Simulation summary

4H-SiC, beryllium-nitrogen pair (BeSi–NC), 4H polytype, charge 0, spin 1/2, on the hexagonal site of C and the hexagonal site of Si, about Cs symmetry, nucleus: Be with 2 C at 1.81 to 1.82 Å and 1 N at 1.89 Å, part of the defect, 2.22 Å from the atom with the most spin | PBEsol on HSE06 geometries (remark: the sign means little, as η is near 1) | quadrupole coupling eQVzz/h of ⁹Be 1.12 MHz